hydroxylated monoclinic HfO2(001), with 7.6 bridging OH per nm², F atom (bonded to N; one of 3 alike) of intact adsorbed NF3, coverage 0.95 per nm²
functional: HSE06 ΔSCF on r²SCAN+rVV10 geometries
remark: not checked against measurements; at best metastable, as a reacted form is lower; less sure, as electrons probably drifted into a level that the hole pulls down
EB(F 1s) − EB(F 1s, F bonded to N in NF3 gas): -1.03 eV